DFT results

We ran DFT (r2SCAN) on ScTaC<sub>2</sub> [Imma] (remark: doubtful: it includes the strain energy of another functional's geometry) and found that its configurational energy (R-3m ordering taken as zero) is 29.29 meV atom⁻¹.

When PtAu [Fd-3m] is calculated with EAM (force field), the configurational energy (R-3m ordering taken as zero) is 5.915 meV atom⁻¹.

When ScGaN2 [Imma] is calculated with DFT-PBEsol, the configurational energy (R-3m ordering taken as zero) is 27.21 meV atom⁻¹.

We ran MACE-MPA-0 (machine-learned potential) on LiGaO<sub>2</sub> [P4/mmm] and found that its configurational energy (R-3m ordering taken as zero) is 165.4 meV atom⁻¹.

When Hf<sub>2</sub>CN [Imma] is calculated with PET-OMat-S (machine-learned potential), the configurational energy (R-3m ordering taken as zero) is 1.520 meV atom⁻¹.

We ran MACE-MPA-0 (machine-learned potential) on ordered Mg<sub>0.5</sub>Zn<sub>0.5</sub>O [Imma] and found that its configurational energy (R-3m ordering taken as zero) is -3.965 meV atom⁻¹.

We ran DFT (LDA) on FeNiO<sub>2</sub> [P4/mmm] (remark: doubtful: it includes the strain energy of another functional's geometry) and found that its configurational energy (R-3m ordering taken as zero) is -30.12 meV atom⁻¹.

We ran MACE-MPA-0 (machine-learned potential) on FeCoSi<sub>4</sub> [P4/mmm] and found that its configurational energy (R-3m ordering taken as zero) is -4.766 meV atom⁻¹.

When PtPd [Imma] is calculated with PET-MAD-S 1.6 (machine-learned potential), the configurational energy (R-3m ordering taken as zero) is 10.06 meV atom⁻¹.

We ran DFT (r2SCAN) on AgIn [P2/m] (remark: doubtful) and found that its configurational energy (R-3m ordering taken as zero) is -9.324 meV atom⁻¹.

We ran DFT (LDA) on L10 PdNi (remark: doubtful: it includes the strain energy of another functional's geometry) and found that its configurational energy (R-3m ordering taken as zero) is -37.25 meV atom⁻¹.

We ran MACE-MPA-0 (machine-learned potential) on CoFe [Imma] and found that its configurational energy (R-3m ordering taken as zero) is -1.560 meV atom⁻¹.

We ran WC on Zr<sub>2</sub>CN [Imma] (remark: doubtful: it includes the strain energy of another functional's geometry) and found that its configurational energy (R-3m ordering taken as zero) is -1.414 meV atom⁻¹.

We ran DFT-PBEsol on ordered PbSe<sub>0.5</sub>Te<sub>0.5</sub> [C2/m] (P2/m order with 50% unlike pairs) and found that its configurational energy (R-3m ordering taken as zero) is 0.000 meV atom⁻¹.

When ordered Mg<sub>0.5</sub>Zn<sub>0.5</sub>Se [P4/mmm] is calculated with PBE0 (remark: doubtful: it includes the strain energy of another functional's geometry), the configurational energy (R-3m ordering taken as zero) is -1.378 meV atom⁻¹.

We ran RPBE on NiFe [Imma] (remark: doubtful: it includes the strain energy of another functional's geometry) and found that its configurational energy (R-3m ordering taken as zero) is -39.45 meV atom⁻¹.

We ran DFT-PBE on HfZrC2 [Imma] (remark: doubtful: it includes the strain energy of another functional's geometry) and found that its configurational energy (R-3m ordering taken as zero) is 0.471 meV atom⁻¹.

We ran DFT-PBEsol on ordered Ba<sub>0.5</sub>Sr<sub>0.5</sub>O [Imma] (C2/m order) (remark: doubtful: it includes the strain energy of another functional's geometry) and found that its configurational energy (R-3m ordering taken as zero) is 13.07 meV atom⁻¹.